DFT results

At the DFT (PBEsol) level, ZnO (P3m1) (+3.6% biaxial strain in the (0001) plane) shows an onset of strong absorption (10 per μm) of 2.405 eV, a reflectance at 589 nm of 14.43 %, a refractive index at 589 nm of 2.129, an extinction coefficient at 589 nm of 0.401, a refractive index at 193 nm of 2.005 and an extinction coefficient at 193 nm of 0.724. In the lab, unstrained ZnO (P63mc) shows a refractive index of 2.008 (298 K).
At the HSE06 hybrid DFT level, K2SnSeTe (P2_1/m, monoclinic) (remark: doubtful) shows an onset of strong absorption (10 per μm) of 1.893 eV and a reflectance at 589 nm of 35.13 %.
According to DD-RSH-CAM, SnGeO2 (Pc) (+0.5% biaxial strain in the (010) plane) has an onset of strong absorption (10 per μm) of 3.928 eV, a reflectance at 589 nm of 17.48 %, a refractive index at 589 nm of 2.437, an extinction coefficient at 589 nm of 0.000, a refractive index at 193 nm of 1.750 and an extinction coefficient at 193 nm of 1.218.
According to PBE0, AgVO3 (C2/m) (on the lattice of AgTaO3) has an onset of strong absorption (10 per μm) of 4.263 eV, a reflectance at 589 nm of 15.90 %, a refractive index at 589 nm of 2.326, an extinction coefficient at 589 nm of 0.000, a refractive index at 193 nm of 2.025 and an extinction coefficient at 193 nm of 1.096.